{"formula": "Ti vacancy in a stack of monoclinic HfO2(010) between TiN(001) electrodes", "case": "4.2 Å inside the electrode from interface 1, at a site bonded to 6 N, 9.4×10¹³ per cm²", "xc": "DFT-r2SCAN", "remark": "one site in one model; only its sign was checked against measurements", "ΔΦB,n (> 0 when the effective work function increases) [eV]": -0.01}